Calculated properties

HSE12s gives Au$_4$Si (001) (space group C222$_1$) (11.7 Å thin film) a calculated band gap of 0.0 eV.
LDA gives the (001) surface of ScZrCoSi2 (space group C2/m) (8.2 Å film) a calculated band gap of 0.0 eV.
HSE06 gives a (010)-oriented film of IrMn$_2$ (thickness ≈ 7 Å) (remark: not the ground state) a calculated band gap of 0.0 eV.
PBEsol gives Zn$_2$HgSe$_3$ (010) (space group Cc) (18.5 Å thin film) a calculated band gap of 0.8 eV.
r2SCAN+D3(BJ) gives an atomically thin sheet of BiSc$_2$SbTe$_6$ (space group Cm) (1L) a calculated band gap of 1.0 eV.
r²SCAN gives a (100) film of CaRuCuSi2 (about 8 Å thick, with Sr for the outermost Ca) a calculated band gap of 0.0 eV.
HSE06 predicts that Ca$_4$Sr$_3$Ba$_2$ (001) (space group C2/m) (8.6 Å thin film) has a calculated band gap of 0.0 eV.
HSE06 gives a (001)-oriented film of In$_4$Ni$_4$Ca$_3$ (thickness: approx. 8 Å, indexing: ordered cell, substitution: Ga for outermost In) a calculated band gap of 0.0 eV.